When an aluminum–vacancy defect pair (Al$_{Zr}$–Va$_{O}$) in monoclinic ZrO$_{2}$ [No. 14] (charge 0, spin 1/2, on the O site with 3 Zr at a mean 2.09 Å, about C1 symmetry, nucleus: Zr with 6 O at 2.04 to 2.29 Å, 3.45 Å from the atom with the most spin) is calculated with r2SCAN on HSE06 geometries (remark: hardly checked against measurements for such a metal; much of the isotropic part may be the PAW potential's error; the isotropic part is numerically unsure by about 3 MHz; the orbital term is left out, and may be large; the isotropic part lacks core polarization; in a test radical the isotropic part was over 25% off the all-electron value), the isotropic ⁹¹Zr HFCC is -52.5 MHz.
We ran PBEsol on r2SCAN geometries on vacancy-mediated rhodium diffusion in MoP [No. 187] (substitutional on the Mo site, paired with V_Mo) (remark: not checked against measurements) and found that its impurity–vacancy binding energy (positive if attractive) is 0.24 eV.
When SnSSe(Se-Sn-S)/SnS$_{2}$ in AbC CbA stacking, SnSSe on top and its atoms listed from the bottom (bottom-up stacking notation, uppercase anions, strained into a commensurate 1×1 cell) is calculated with HSE06-D3(BJ) on r2SCAN+rVV10 geometries (remark: not checked against measurements; sensitive to the layer spacing, which this method didn't relax), the stacking energy ΔE$_{stack}$ relative to the AbC AcB registry is 119.57 meV per unit cell.
We ran RPBE on a Si dangling bond bonded to two C atoms and one N atom near the interface between nitrided SiO2 and 4H-SiC(11-20) (0.6 Å into the 4H-SiC from interface 1, total charge 0, reaction: Si• + H2O → Si-OH + H) (remark: one path at one site in one model; the bonds that change differ from those named; the reactants have a lower arrangement; not checked against measurements) and found that its initial-state energy relative to the isolated neutral dangling bond and gas-phase H$_{2}$O is 0.43 eV.
When K migration by the interstitial mechanism in θ-Al2O3 [C2/m] (path: the lowest for long-range travel along one line, charge +1) is calculated with HSE06 (remark: not checked against measurements), the E$_{mig}$ is 0.77 eV, the migration volume (positive if pressure raises the barrier) is 2.0 Å³, the rate of change of the diffusion barrier with equibiaxial tensile strain in the (001) plane is -363 meV/% and the dE_m/dε (uniaxial stress ∥ [100], tensile ε > 0) is -123 meV/%.
When an aluminum–hydrogen defect pair (Al$_{Ge}$–H$_{i}$) in quartz-type GeO$_{2}$ (charge +1, spin 1/2, about C1 symmetry, nucleus: Ge with 4 O at 1.72 to 1.83 Å, 1.83 Å from the atom with the most spin) is calculated with HSE06 (remark: HSE06, which gave the structure, may spread the hole too far; the isotropic part lacks core polarization), the smallest-magnitude principal value of the ⁷³Ge hyperfine tensor is 11.5 MHz, the ⁷³Ge hyperfine principal value A$_{2}$ (ordered by magnitude) is 12.0 MHz and the ⁷³Ge principal hyperfine coupling constant (largest in magnitude) is 12.8 MHz.
When a nitrogen–oxygen defect pair (N$_{B}$–O$_{N}$) in h-BN [No. 194] (at the measured lattice, charge -1, atom: B with 1 O at 1.37 Å and 2 N at 1.45 Å, 1.4 Å from the defect) is calculated with PBEsol ΔSCF on r2SCAN geometries (remark: such values missed their lab check, which had only other elements), the B 1s core-level binding energy shift from the defect-free crystal is -0.63 eV.
We ran HISS on Be on Ga's site next to a vacancy of As in zinc-blende GaAs [F-43m] (net spin 1 μB at charge +1 and 0 μB at charge 0, in a metastable form at charge +1 and 0) (remark: one charge is never the lowest (negative U); one vibration describes it poorly; such barriers missed their lab check, and real ones can be far lower) and found that its classical hole capture barrier at charge 0 from the configuration coordinate diagram is 0.09 eV.
We ran r2SCAN on the recoil ejection of Br from the surface of clean Si(100)-p(2×2) buckled-dimer surface after addition of 1.7 Br atoms per nm² (1.18 nm² slab at 0 K, outermost Br launched along the outward normal, 1 bond to substrate Si) (remark: Bader's method divides the host's own bonds unreliably) and found that its pre-recoil average Bader net charge of the silicon atoms bonded to it is 0.53 e.
We ran binary-encounter-Bethe (BEB) theory on G0W0 levels//ωB97X-D3(BJ) on gaseous Rh(thd)(CO) (name: carbonyl(2,2,6,6-tetramethyl-3,5-heptanedionato)rhodium) (remark: not checked against measurements) and found that its total electron-impact ionization cross section at 50 eV is 40.7 Å², its total electron-impact ionization cross section at 70 eV is 43.3 Å², its total electron-impact ionization cross section at 100 eV is 42.5 Å², its total electron-impact ionization cross section at 200 eV is 34.3 Å², its total electron-impact ionization cross section at 500 eV is 20.4 Å² and its total electron-impact ionization cross section at 1000 eV is 12.5 Å².
When an O atom (bonded to 2 In, 1 Ga and 1 Zn at 1.98 to 2.22 Å) in a-In–Ga–Zn–O with cation ratio In:Ga:Zn = 2:1:3 (non-defective cell, melt-quench realization 3) is calculated with r2SCAN (remark: such values missed their lab check; a learned potential made the glass), the C_Q(¹⁷O) is 3.94 MHz and the asymmetry parameter of the nuclear quadrupole interaction is 0.14.
We ran ωB97M-V without VV10//ωB97X-D3(BJ) on gaseous Ti(OMe)4(AsH3) (name: (arsine)tetramethoxotitanium) and found that its dipole moment is 0.26 D.
When substitutionally Zr-doped MgZnO$_{2}$ (Pmc21, 6.25% of Zn sites, 1.3×10²¹ cm⁻³) (non-SOC calculation, ordered alloy host at its undoped r2SCAN lattice constants, periodic neutral impurity array) is calculated with LAK on r2SCAN geometries (remark: not checked against measurements; the conduction band edge is ill-defined), the energy of the lowest split conduction-band-edge level in the doped crystal relative to the undoped edge is -0.417 eV, the spectral weight of the lowest level of the split conduction band edge is 66 %, the energy of the second-lowest split conduction-band-edge level in the doped crystal relative to the undoped edge is 0.975 eV and the spectral weight of the second-lowest level of the split conduction band edge is 28 %.
When the gas-phase addition RuOF4 + HI → Ru(OH)F4I is calculated with ωB97M-V//ωB97X-D3(BJ) (remark: not checked against measurements; spin-contaminated), the activation enthalpy at 298 K relative to the separated reactants on the singlet surface is 144.6 kJ mol⁻¹.
When sodium on the titanium site (Na$_{Ti}$) in Ti$_{2}$AlN [No. 194] is calculated with optB86b-vdW on r2SCAN geometries (remark: not checked against measurements), the Na impurity formation energy, referenced to bulk Na and bulk Ti is 3.40 eV.
When a palladium interstitial defect (Pd$_{i}$) in GaAl$_{7}$N$_{8}$ [No. 8] (alloy with an ordered atomic arrangement) is calculated with G0W0@r2SCAN + r2SCAN relaxation energies (remark: a lower state may be missing; not converged with the cell's size; less sure for a partly filled d or f shell; the host's gap may be too narrow; not checked against measurements), the ε(+/0) − E$_{v}$ is 2.13 eV and the ε(0/−) − E$_{v}$ is 5.09 eV.
We ran HSE06 on r2SCAN geometries on a Zn atom (bonded to 5 O; 2.96 Å from the defect) at interstitial H (charge -1; as a hydroxyl; nearest metals Zn at 2.4 Å, Zn at 2.5 Å, Ga at 2.6 Å, Ga at 2.8 Å and Zn at 3.0 Å) in a-GaZnO (Ga:Zn = 1:1) (remark: such values missed their lab check; a learned potential made the glass; metals trap two of the electrons; includes a lasting rearrangement of the glass; the sign means little, as η is near 1) and found that its electric quadrupole interaction constant C_Q(⁶⁷Zn) is -17.5 MHz.
When the reaction O-Sn(tBu)(NMe2)2* + H2O → O-Sn(tBu)(NMe2)(OH)* + HNMe2 (co-reactant's ligand exchange; following O-H* + Sn(tBu)(NMe2)3 → O-Sn(tBu)(NMe2)2* + HNMe2; the grafted Sn is bonded to one O of the surface) on hydroxylated bixbyite In2O3(111), with 3.4 bridging OH per nm² (1.78 nm² cell) is calculated with transition-state theory on RPBE//r2SCAN+rVV10 (remark: r2SCAN+rVV10 missed its lab check on barriers; a higher saddle may lie on the way), the log10 k (s⁻¹) for barrier crossing from the adsorbed state, 300 °C is 5.6 and the log10 k (s⁻¹) for barrier crossing from the adsorbed state, 400 °C is 6.6.
We ran ωB97M-V/C-PCM//B3LYP-D4 with no outer waters on the conversion of [Ag(NO$_{3}$)(H$_{2}$O)$_{3}$] to [Ag(NO$_{3}$)$_{2}$(H$_{2}$O)$_{2}$]⁻ in water by uptake of one NO$_{3}$⁻ anion and loss of H$_{2}$O (ligand, in any protonation state: nitrate) (remark: the same calculation in ωB97M-V/SMD missed its lab check) and found that its common logarithm of the equilibrium binding constant at 25 °C is -0.4.
We ran r2SCAN on the symmetric tilt grain boundary (11$\bar{2}$1)[1$\bar{1}$00] in hexagonal close-packed titanium (tensile test perpendicular to the GB plane at 0 K with fixed in-plane lattice parameters, 36-site bicrystal 5.1 Å wide at its narrowest, GBs 13 Å apart, E$_{cut}$ = 450 eV) (remark: a lower structure of the boundary may exist; the cell's two boundaries interact) and found that its mean lateral stress at maximum σ$_{n}$, tensile stresses positive is 13.6 GPa and its shear stress τ on the boundary plane at maximum σ$_{n}$ is 0.0 GPa.
We ran r2SCAN+rVV10 on the etch step *Zr + *NH2 + HF(g) → *Zr-F + NH3(g) (HF turning NH2 into NH3; once the site has reacted with 2 HF) on clean ZrN(100) (1.36 nm² surface cell) and found that its interatomic Zr-F distance in the activated complex (bond made by the reaction) is 2.48 angstrom, its interatomic N-H distance in the activated complex (bond made by the reaction) is 1.92 angstrom, its r(F-H) at the TS, bond broken is 0.96 angstrom, its N-Zr interatomic distance at the saddle point, shorter of two bonds the reaction breaks is 2.29 angstrom, its N-Zr distance at the transition state, a bond that the reaction breaks, longer of two is 2.39 angstrom and its lower bound on the imaginary frequency of the transition state is 401 cm-1.
We ran PBEsol on the band of the C-C stretch of CH3 bonded to C (2 modes per cell) at the reacting site after the step ZnEt2 → ZnEt* + Et* on pristine Rh(111) (cell area 1.0 nm²) (remark: such values missed their lab check in r2SCAN+rVV10; the product may have lower forms) and found that its intensity-weighted mean harmonic frequency is 1014 cm-1.
We ran RPBE//r2SCAN+rVV10 on the reaction H(surface) + HCl(g) → Cl(surface) + H2(g) on Ge(111):H, one H on each top Ge atom, after substituting Cl for 0.8 H per nm² (1.25 nm² surface cell) (remark: r2SCAN+rVV10 missed its lab check on metals) and found that its mean energy change of the reaction on going from zero to this coverage is -0.58 eV.
When interstitial Li in Ti2CN [I41/amd] (an ordered alloy) is calculated with r2SCAN (remark: not checked against measurements), the dissolution energy of Li, referenced to bulk Li is 4.05 eV.